Computed values

Q: What does HSE06 on r²SCAN geometries give for an In atom (bonded to 6 O; 3.36 Å from the defect) at interstitial H (charge -1; as H on metal; nearest metals Zn at 1.6 Å, In at 1.8 Å, In at 3.4 Å, In at 3.4 Å and Zn at 3.4 Å) in amorphous InGaZnO4 generated with a cooling rate of 3 K/ps (remark: such values missed their lab check, which had only other elements; a learned potential made the glass; usually not the lowest form at this charge; includes a lasting rearrangement of the glass; the sign means little, as η is near 1)?
A: The ¹¹⁵In NQCC (C_Q) is -221 MHz.